Q: What does DFT-HSE06 give for defect chalcopyrite ZnGa$_2$Te$_4$ (space group I-4)?
A: The ΔE$_f$ is -0.50 eV per atom.

Q: What does DFT-r2SCAN give for an interstitial N atom in Ba$_2$Zn$_6$Si$_3$ (space group P-62m)?
A: The interstitial nitrogen binding energy is 0.95 eV, the excess volume of the cell with one added N atom over the pristine cell is 16.6 Å³ and the change in total cell magnetisation on addition of one nitrogen atom is 0.00 Bohr magnetons.

Task: estimate the DFT-r2SCAN result for CoAl7Ru8O32 (space group P-1).
Answer: modulus of rigidity 113 GPa and Young's modulus (Y) 292 GPa

Task: estimate the DFT-r2SCAN result for Dy$_2$RuGe$_2$ (space group C2/m).
Answer: density ρ 9.28 g/cm³, E$_{hull}$ (compound itself excluded from the hull) 8 meV per atom and D(E$_F$) 0.54 per eV per atom

Q: What does r2SCAN+rVV10 give for Ga$_4$AsSe$_3$ (space group I4/mmm)?
A: The density ρ is 6.23 g/cm³, the E$_{hull}$ (compound itself excluded from the hull) is 255 meV per atom, the cohesive energy (E$_{coh}$) is 3.27 eV per atom and the D(E$_F$) is 0.27 per eV per atom.

Q: What does DFT-r2SCAN give for Cu$_3$Ag (space group P4/nmm) (spin-unpolarized)?
A: The ΔE$_f$ is 0.06 eV per atom.

Task: estimate the DFT-r2SCAN result for FeAl$_2$B$_2$ (space group P4/mbm) (remark: the magnetic order is undecided).
Answer: largest local moment 0.72 Bohr magnetons, magnetization 0.00 T, magnitude of the spin polarization at the Fermi level 0.00 % and min(E$_{non}$-FM) − E$_{FM}$ -3 meV per magnetic atom

Q: What does r2SCAN+rVV10 give for Ti$_3$AlC (space group Pm-3m)?
A: The net spin moment is 0.00 μB per atom.

Q: What does HSE06+D3 give for Cd2SeS (space group P3m1)?
A: The net spin moment is 0.00 μB per atom.

Task: estimate the r2SCAN (on a learned potential's structures, which DFT didn't relax again where its forces were small, with any size correction from that potential's own relaxations) result for CaSe$_2$O$_6$ (space group P2$_1$/c) (ion: Cu, by: interstitial, directions: 1).
Answer: copper interstitial migration energy along the most favorable pathway 0.655 eV

Task: estimate the a hydrogen-like model (on r2SCAN's band mass) result for Ag on Zn's site in Cu2ZnSiTe3S (space group Cm) (remark: a hydrogen-like estimate).
Answer: acceptor level position above E$_v$ 0.03 eV and deepest defect transition level, from the nearer of the VBM and CBM 0.03 eV

Q: What does DFT-r2SCAN give for ScRh$_3$Sn$_2$ (space group P-3m1)?
A: The volume is 16.7 Å^3/atom.

Task: estimate the DFT-HSE06 result for CuZn$_2$AlO$_4$ (space group I-42m).
Answer: calculated electronic band gap 1.19 eV

Task: estimate the DFT-r2SCAN result for Co$_{19}$Si$_8$B$_4$ (space group C2).
Answer: density ρ 7.51 g/cm³, E$_{hull}$ (compound itself excluded from the hull) -7 meV per atom, cohesive energy (E$_{coh}$) 5.23 eV per atom and D(E$_F$) 0.29 per eV per atom

Q: What does DFT-r2SCAN give for the (01-15) surface of Ti5Si2C3 (space group R-3m)?
A: The surface energy σ is 2.25 J m⁻².

Q: What does r2SCAN+D4 give for 2H-TaS$_2$?
A: The density ρ is 6.85 g/cm³, the E$_{hull}$ (compound itself excluded from the hull) is -15 meV per atom and the D(E$_F$) is 0.55 per eV per atom.
Experiment gives TaS2 (P63/mmc) a density of 6.86 g/cm³ (hexagonal).